Computed values

underdense amorphous InGaZnO<sub>4</sub> of density 5.24 g/cm³, O atom (bonded to 1 In, 1 Ga and 1 Zn; 2.78 Å from the defect) at an O vacancy holding one H (charge +1; as H on metal; the missing O was bonded to 1 Ga and 2 Zn; nearest metals Ga at 1.6 Å, Zn at 2.0 Å, Zn at 2.1 Å, Zn at 3.4 Å and Ga at 3.6 Å)
functional: r²SCAN
remark: such values missed their lab check; a learned potential made the glass
C_Q (e²qQ/h) of ¹⁷O: 5.27 MHz
EFG tensor asymmetry: 0.38

AlClI(ads) → AlI(ads) + Cl(ads) on Al-terminated γ-TiAl(110)
functional: r2SCAN+rVV10//rev-vdW-DF2
remark: the same calculation in rev-vdW-DF2 missed its lab check; the slab's lower magnetic state isn't used
barrier height from the adsorbed reactant to the transition state: 0.39 eV

dissociation step O<sub>2</sub>(a) → 2 O(a) over Ru(0001) with an acac surface density of 2.5 nm⁻², 1.59 nm² cell, acac: acetylacetonate
functional: harmonic transition-state theory on optB88-vdW//rev-vdW-DF2
remark: the same calculation in rev-vdW-DF2 missed its lab check on clean surfaces' barriers; the barrier may be far too high, as the top wasn't joined to the reactant; any barrier to entering the layer is left out; no saddle, as the path falls straight to the products
log₁₀ of the reaction probability per gas-surface collision at 300 °C, without blocking by the layer: 0.0

orthorhombic HfO<sub>2</sub>(100) film on an amorphous SiO<sub>2</sub> substrate, O atom (bonded to 1 Si at 1.61 Å and 1 Hf at 2.14 Å with an angle of 125°; 0.7 Å into the amorphous SiO2 from the interface) in a stack
functional: PBEsol ΔSCF on HSE06 geometries
remark: atoms' shifts narrowly missed their lab check; one small model of the interface; includes this model's interface dipole
O 1s BE shift (vs. mean line inside orthorhombic HfO<sub>2</sub>): -0.33 eV
initial-state part of the O 1s shift (relative to the mean line inside the orthorhombic HfO2): -0.92 eV
final-state (screening) part of the O 1s shift (relative to the mean line inside the orthorhombic HfO2): 0.59 eV

ZnO (zinc oxide), F–vacancy defect pair (FO–VZn), minimum-energy configuration at every charge state
functional: DD-r2SCAN
remark: not checked against measurements
minimum eigenvalue of the elastic dipole tensor P(q = -1), electron chemical potential at the VBM (positive for a defect that expands the host): 2.0 eV
intermediate principal value of the elastic dipole tensor (positive = expansive) for charge state -1, Fermi level at the VBM: 2.7 eV
largest elastic dipole eigenvalue at charge -1, Fermi energy at the valence-band maximum (positive if the lattice expands): 3.6 eV

HCN(ads) → CN(ads) + H(ads) on NiAl(110) with mixed Al/Ni termination
functional: rev-vdW-DF2
remark: not checked against measurements
energy change of the surface reaction, each species adsorbed on its own: -0.02 eV

gas-phase reaction CrO2Br2 → CrO2Br + Br
functional: CCSD(T)//PBE0-D3(BJ)
remark: the program warned about an electronic state; a large T1 diagnostic
bond dissociation enthalpy at 298 K: 239.6 kJ/mol

O vacancy with added 2 H near the interface of orthorhombic Hf0.5Zr0.5O2(100) on amorphous SiO2, 0.7 Å beyond interface 1, inside orthorhombic Hf<sub>0.5</sub>Zr<sub>0.5</sub>O<sub>2</sub>
functional: HSE06
remark: one site in one model; the passivant doesn't stay bonded at the defect; its depth differs with its charge; this method missed its lab check
thermodynamic transition level (+4/+2) with respect to the valence band maximum of orthorhombic Hf<sub>0.5</sub>Zr<sub>0.5</sub>O<sub>2</sub>: 2.65 eV

SiO2 on Si(001), Si atom (bonded to 4 O at 1.57 to 1.77 Å; 2.5 Å from the defect's centre; 5.3 Å into the amorphous SiO2 from the interface) at a Si dangling bond (backed by three O) (charge +1; 3.4 Å into the amorphous SiO2 from the interface) in a stack
functional: PBEsol ΔSCF on HSE06 geometries
remark: atoms' shifts narrowly missed their lab check; one small model of the interface; a final state kept from drawing electrons into an empty level; the frozen core made Si's shifts 12% too large in test molecules; includes this model's interface dipole
ΔE<sub>B</sub>(Si 2p) referenced to the mean E<sub>B</sub> inside the Si without the defect: 5.62 eV
ΔE<sub>init</sub>(Si 2p) relative to the mean binding energy inside the defect-free Si: 3.31 eV
final-state shift ΔE<sub>FS</sub>(Si 2p) from the mean line inside defect-free Si: 2.31 eV

AlN (aluminum nitride) [No. 186], single N vacancy at a mixed ⟨c+a⟩ TD, 1/3⟨11-23⟩(1-100) slip system, dislocation line along [0001], lowest-energy core configuration found, 1 defect per 10.0 Å of dislocation length
functional: r²SCAN
remark: not checked against measurements
+3/+2 charge-state transition energy at the dislocation core, referenced to the bulk valence band edge: 1.34 eV
+2/+1 charge-state transition energy at the dislocation core, referenced to the bulk valence band edge: 1.51 eV
+1/-1 charge-state transition energy at the dislocation core, referenced to the bulk valence band edge: 2.98 eV
-1/-2 charge-state transition energy at the dislocation core, referenced to the bulk valence band edge: 3.32 eV
-2/-3 charge-state transition energy at the dislocation core, referenced to the bulk valence band edge: 3.47 eV
charge transition level ε(+3/+2) in the bulk, relative to the VBM: 0.15 eV

silicon (100)-(2×1) with a single fluorine on each dimer atom, etch step (*Si)2(*SiF)SiF + F2(g) → (*Si)2SiF2 + *SiF2 (F2 breaking the Si-Si dimer bond), A = 1.18 nm² per surface cell
functional: HSE06-D3(BJ)//r2SCAN+rVV10
remark: not checked against measurements
product energy with respect to the separated reactants: -8.24 eV

the aqueous oxidation of the Si-H bond of Si(GeH3)2(OH)-H (a cluster model of SiGe) by HO2⁻, 3 further explicit waters, etchant at 1 mol/L, multistep oxidation
functional: ωB97M-V/SMD//B3LYP-D4
remark: this method missed its lab check
reactant complex (RC) electronic energy relative to infinitely separated reactants: -69.4 kJ/mol
relative electronic energy of TS1 (Si–O bond forming, separated reactants = 0): -46.4 kJ/mol
electronic energy of the intermediate (IM, adduct) relative to the separated-reactant asymptote: -66.6 kJ/mol
electronic energy of the product complex relative to the isolated reactants: -510.8 kJ/mol

an isolated pair of neutral Mo and Rh atoms, lowest electronic state found
functional: scalar-relativistic r2SCAN
E<sub>HOMO</sub> at R = 0.7 Å: -4.30 eV
E<sub>HOMO</sub> at R = 0.8 Å: -3.65 eV
E<sub>HOMO</sub> at R = 0.9 Å: -4.05 eV
E<sub>HOMO</sub> at R = 1 Å: -4.18 eV
E<sub>HOMO</sub> at R = 1.1 Å: -3.58 eV
E<sub>HOMO</sub> at R = 1.2 Å: -3.64 eV

EtCp adsorbed on Si-terminated NiSi2(111)
functional: rev-vdW-DF2
shortest interfacial C–Si bond, adsorbate C to surface Si: 1.97 Å
maximum C-C bond length within the adsorbate: 1.53 Å

the reaction SiN(CH3)2* + H* → HN(CH3)2* + Si* on Si-terminated CoSi2(111)
functional: optB88-vdW//rev-vdW-DF2
remark: the same calculation in rev-vdW-DF2 missed its lab check
activation energy E<sub>a</sub> (reference: reactants adsorbed separately): 1.05 eV

aqueous conversion of [In(C3H2O4)2(H2O)2]⁻ (octahedral, singlet, ligand bound by 4 carboxyl O) to [In(C3H2O4)2(H2O)3]⁻ (octahedral, singlet, ligand bound by 3 carboxyl O), balanced by liquid water; ligand, in any protonation state: malonate
functional: ωB97M-V/SMD//B3LYP-D4 with no outer waters
remark: not checked against measurements; a structure keeps a stray imaginary mode
ΔG° at 25 °C: 24.7 kJ/mol

electron-attachment-induced OH loss from gas-phase Pb(OH)<sub>4</sub> giving Pb(OH)<sub>3</sub>⁻
functional: ωB97M-V//ωB97X-D3(BJ)
remark: not checked against measurements
thermochemical threshold at 0 K: -1.19 eV

Gd,Si-codoped t-Hf<sub>0.5</sub>Zr<sub>0.5</sub>O<sub>2</sub> (P42/nmc) with 6.25% Gd and 3.12% Si on the cation sublattice and 1.56% of O sites vacant for charge compensation, fully relaxed Zr<sub>15</sub>Hf<sub>14</sub>Gd<sub>2</sub>SiO<sub>63</sub> supercell, one special quasi-random structure
functional: r2SCAN+rVV10
remark: not checked against measurements
shortest edge length of the pseudo-cubic unit cell: 5.086 Å
intermediate-length cell edge in the pseudocubic setting: 5.086 Å
largest of the three pseudocubic cell lengths: 5.165 Å

amorphous In-Ga-Zn-O (In:Ga:Zn = 1:3:2), Ga atom (bonded to 4 O; 3.42 Å from the defect) at interstitial H (charge -1; as H on metal; nearest metals In at 1.8 Å, Zn at 2.0 Å, In at 2.8 Å, Ga at 2.9 Å and Zn at 3.2 Å)
functional: r²SCAN
remark: such values missed their lab check; a learned potential made the glass; usually not the lowest form at this charge
⁷¹Ga C_Q: 12.9 MHz
EFG tensor asymmetry: 0.51

one Zn atom on free-standing monolayer 1H-NbS2 with two S vacancies, one in each face and as close as they can be
functional: RPBE on rev-vdW-DF2 geometries
remark: the same calculation in r2SCAN+rVV10 missed its lab check
E<sub>sheet</sub> + E<sub>free</sub> atom − E<sub>sheet</sub>+atom at the most stable site: 1.08 eV
energy at the penetration transition state, referenced to the free atom: 0.95 eV
ΔE at the most stable site, relative to an adatom on the defect-free sheet: -0.47 eV
energy at the through-sheet saddle point with respect to an adatom on the defect-free sheet: 1.57 eV

V2AlC [P63/mmc], Co migration by the interstitial mechanism
functional: PBEsol on r2SCAN geometries
remark: not checked against measurements
migration energy in the (001) plane: 0.44 eV
upper limit on the migration energy for diffusion in all three dimensions: 5.11 eV
dissolution energy of Co at the rate-limiting saddle point (reference: bulk cobalt): 2.53 eV

gaseous ZnMeEt, name: ethyl(methyl)zinc
functional: ωB97M-V//ωB97X-D3(BJ)
C 2p contribution to the orbital from which the electron is removed in vertical ionisation: 81 %
H 1s contribution to the orbital from which the electron is removed in vertical ionisation: 8 %
C 2s contribution to the orbital from which the electron is removed in vertical ionisation: 5 %
proportion of the orbital losing an electron on vertical ionization that is not described by the free atoms' occupied shells: 4 %
rms radius of the orbital vacated by ionization without geometry relaxation: 2.1 Å

4H-SiC:P (P63mc, [P] = 1.0×10²¹ cm⁻³, 2.08% of Si sites), periodic array of neutral dopants, site beside 4 C (quasi-cubic), at the undoped r2SCAN lattice, a competing form, moved to the site beside 4 C (hexagonal), site symmetry 3m
functional: r²SCAN
remark: not checked against measurements
excess energy over the preferred structure with the dopant on a site of 3m symmetry: 0.04 eV
average P nearest-neighbor distance: 1.826 Å
minimum nearest-neighbour distance of P: 1.823 Å
longest bond distance from P to its first coordination shell: 1.836 Å
P off-centering distance: 0.01 Å

amorphous SiO2 with 4.1 OH per nm², reaction [C2H3O2]* + Ru(dmbd)(CO)3 → [C2H3O2]Ru(dmbd)(CO)2* + CO (Ru(dmbd)(CO)3 = tricarbonyl(2,3-dimethylbutadiene)ruthenium) at a full inhibitor layer of acetic acid (bound by AcOH + OH* → C2H3O2* + H2O; 3.4 per nm²), 1.45 nm² cell, gas at 10 Pa
functional: transition-state theory on ωB97M-V//r2SCAN+rVV10
remark: not checked against measurements; one patch of a glass that a learned potential made; the slab has a lower form; with estimated vibrations
E<sub>a</sub>,des of the gaseous product at 250 °C (Arrhenius): 0.16 eV
log10 of the desorption rate constant of the gaseous product in s⁻¹ at 250 °C: 11.1

Cu<sub>2</sub>GeS<sub>3</sub> (copper germanium sulfide) [No. 44], after r2SCAN structural relaxation, unit cell with a < c < b
functional: r2SCAN + Boltzmann transport with a constant mean free path
remark: not checked against measurements; its Fermi surface is small, so slight doping could change this greatly; it has a gap, or nearly one, in some functional, so may be no metal
[ρ(B) − ρ(0)]/ρ(0) (orbital, B ⊥ J, mean of three axes, Bλ = 100 T nm): 4.1 %
[ρ(B) − ρ(0)]/ρ(0) (orbital, B ⊥ J, mean of three axes, Bλ = 1000 T nm): 190 %
three-axis-averaged longitudinal orbital magnetoresistance at Bλ = 100 T·nm: 0.20 %
three-axis-averaged longitudinal orbital magnetoresistance at Bλ = 1000 T·nm: 2.1 %

MoSi<sub>2</sub>(10-11) surface reaction SiCl<sub>2</sub>I* → SiCl<sub>2</sub>* + I* (hexagonal crystal structure, Si-terminated slab)
functional: harmonic transition-state theory on optB88-vdW//rev-vdW-DF2
remark: the same calculation in rev-vdW-DF2 missed its lab check on barriers; the surface itself rearranges
log10 k<sub>fwd</sub> (s⁻¹) at 200 °C: 11.6
log10 k<sub>fwd</sub> (s⁻¹) at 300 °C: 11.8
log10 k<sub>fwd</sub> (s⁻¹) at 400 °C: 11.9
300 °C reverse rate constant per site at unit coverages, log10(k/s⁻¹): 4.9

a-Si<sub>3</sub>N<sub>4</sub> slab terminated by NH<sub>2</sub> (4.3 nm⁻²) and NH (4.3 nm⁻²), reaction N-H* + MoOF4 → N-MoOF3* + HF, A = 1.16 nm², P = 10 Pa
functional: transition-state theory on HSE06-D3(BJ)//r2SCAN+rVV10
remark: r2SCAN+rVV10 missed its lab check on sticking probabilities; its edge-sharing tetrahedra may be unusually reactive; one patch of a glass that a learned potential made; the slab has a lower form; with estimated vibrations
log10 of the rate constant of the reverse reaction in s⁻¹ at 250 °C: 9.5
log10 of the reaction probability at 250 °C: 0.0

3C-silicon carbide, Cr incorporated on the Si sublattice (CrSi), minimum-energy configuration at every charge state
functional: r²SCAN
remark: not checked against measurements
(+/0) donor level above the valence band: 0.07 eV
dε(+1/0)/dP, referenced to the VBM: 10 meV/GPa
linear pressure coefficient of E<sub>CBM</sub> − ε(+1/0): -13 meV/GPa
experimental value: SiC (4H, P63mc): defect level below the conduction band 0.74 eV (for Cr, donor)

clean Cu(111), full inhibitor layer of butylamine (bound by BuNH2 → C4H10N* + ½ H2), 6.1 molecules per nm² in a 1.48 nm² surface cell
functional: RPBE//r2SCAN+rVV10
remark: r2SCAN+rVV10 missed its lab check on layers' densities and losses; the full layer is unfavourable at 200 °C and 100 Pa
reaction energy per molecule, averaged over the layer: 1.19 eV
ΔE<sub>rxn</sub> for re-adsorbing the most weakly bound molecule: 1.61 eV

TaSi<sub>2</sub> (tantalum disilicide) [No. 180], Li incorporated on the Si sublattice (LiSi), element-rich limits at μ<sub>i</sub> = μ<sub>i</sub>(pure element) or where a vacancy formation energy reaches zero, other compounds neglected
functional: r²SCAN
remark: not checked against measurements
Li impurity formation energy in the Ta-rich limit, referenced to bulk Li: 0.13 eV
Li impurity formation energy in the Si-rich limit, referenced to bulk Li: 0.82 eV

rutile-type TiO<sub>2</sub>–HfO<sub>2</sub> superlattice with (001) interfaces, period of 3 + 3 cation planes, relaxed to zero stress, Amm2 symmetry, axes referred to ideal rutile with a ≤ b
functional: LDA
remark: not checked against measurements; functionals give different space groups; undoped rutile TiO2 comes out much too soft
mean polar off-centring of titanium along the a axis: 0.047 Å
b component of the average Ti polar displacement: 0.047 Å
mean polar displacement Δ_Ti along c: 0.000 Å

gas-phase reaction Sn(dmamp)2 + NH3 → Sn(NH2)(dmamp) + Hdmamp, dmamp: 1-dimethylamino-2-methyl-2-propoxo
functional: ωB97M-V//PBE0-D3(BJ)
remark: not checked against measurements
heat of reaction at 298 K (ΔH, negative if exothermic): 85.2 kJ/mol
reaction free energy at 298 K and 1 bar: 67 kJ/mol
reaction free energy at 500 K and 1 bar: 54 kJ/mol
reaction free energy at 700 K and 1 bar: 39 kJ/mol